Formula	Space group	Functional	E_form [eV per atom]
NbCoSi	Pnma	DFT-PBEsol	-0.81